Simulation summary

Within HSE06, the La-Ta pair (La_Hf–Ta_Hf) in HfO2 in No. 29 (charge -1, spin 1/2, about C1 symmetry, nucleus: O with 1 Ta at 1.94 Å, 1 Hf at 2.05 Å and 1 La at 2.41 Å, 1.94 Å from the atom with the most spin) (remark: the electron may be partly the host's own) is found to have a ¹⁷O A-tensor eigenvalue of smallest magnitude of -3.56 MHz, a ¹⁷O HFC principal value A_ii (second largest in magnitude) of 5.23 MHz, a largest-magnitude principal value of the ¹⁷O hyperfine tensor of 7.25 MHz and a core correction A_1c to the ¹⁷O Fermi-contact hyperfine coupling of 0.54 MHz.

Within HSE06, the Si-Si pair (Si_Al–Si_Al) in theta-Al2O3 in No. 12 (charge -1, spin 1/2, on the Al site with 4 O at a mean 1.77 Å and the Al site with 6 O at a mean 1.93 Å, about Cs symmetry, nucleus: O with 1 Si at 1.70 Å and 2 Al at 1.82 to 1.88 Å, 1.7 Å from the atom with the most spin, mean of 2 alike) (remark: this charge is never the stable one) is found to have a ¹⁷O A-tensor eigenvalue of smallest magnitude of -84.5 MHz, a ¹⁷O HFC principal value A_ii (second largest in magnitude) of -85.5 MHz, a largest-magnitude principal value of the ¹⁷O hyperfine tensor of -120 MHz and a core correction A_1c to the ¹⁷O Fermi-contact hyperfine coupling of 7.62 MHz.